Computed values

crystal  space group  case  method  remark  result  measured
MgW₂O₆  Pmn2₁  -  r²SCAN+U  -  volume 11.6 Å³ per atom  -
Gd₃InO₆  Ia3̄  -  r²SCAN+rVV10  -  largest atomic moment 6.84 μB; magnetisation 0.00 T; lead of parallel spins over the best other order -5 meV per magnetic atom  -
Tl₃BS₃  P2₁/m  -  r²SCAN+rVV10  -  energy of formation -0.51 eV per atom  -
SrV₃O₈  C2/m  -  HSE06  the magnetic order is undecided  net moment 0.08 μB per atom  -
popovite (Cu₅O₂(AsO₄)₂)  -  -  HSE06  -  net moment 0.00 μB per atom  -
Ag5Hg4P8Cl5  C2/m  -  r²SCAN  -  net moment 0.00 μB per atom  -
(010) C49 titanium disilicide surface  -  -  the study of adsorption in BEEF-vdW (on RPBE's structures)  -  spread of the adsorption energy of H over BEEF-vdW's ensemble 0.15 eV; spread of the adsorption energy of OH over BEEF-vdW's ensemble 0.21 eV; spread of the adsorption energy of H less that of OH over BEEF-vdW's ensemble 0.10 eV  -
(101̄) Hg₂Cd₂ZnTe₅ surface  C2  -  r²SCAN+rVV10  -  surface energy 0.37 J/m²  -
Dy₃CoGe₃  C2/m  -  r²SCAN  -  shear modulus 62 GPa; Young's modulus 152 GPa  -
(110) B2 ScRh surface  Pm3̄m  slab: large  the study of adsorption in HSE06+D4 (starting from r²SCAN's structures)  -  adsorption energy of CO by HSE06+D4 -2.29 eV  -
(100) PdNb₂O₆ surface  C2/c  -  r²SCAN+U+rVV10  -  ionization potential 5.83 eV  -
Ti₂AlGe₃  Amm2  -  r²SCAN+rVV10  -  volume 15.7 Å³ per atom  -
TaCo2B4  Immm  species: H2O  r²SCAN  -  energy given off on taking up H2O 1.52 eV per molecule; mass that the first step takes up as H2O 7.9 %  -
(110) Y₁₅MoO₁₈(O₂)₇ surface  Cm  -  r²SCAN  -  surface energy 0.71 J/m²  -
IrZn₄  I4/m  -  r²SCAN  -  energy of formation -0.21 eV per atom  -
anti-CdI2-type tantalum hemicarbide  -  -  r²SCAN, quasi-harmonic to first order  -  mean linear thermal expansion at 300 K by r2SCAN 4.4 10⁻⁶/K; mean linear thermal expansion from 300 to 1000 K by r2SCAN 5.1 10⁻⁶/K; mean Grüneisen parameter at 300 K by r2SCAN 1.48; thermal pressure coefficient at 300 K by r2SCAN 3.55 MPa/K  linear thermal expansion coefficient = 7.8 10⁻⁶/K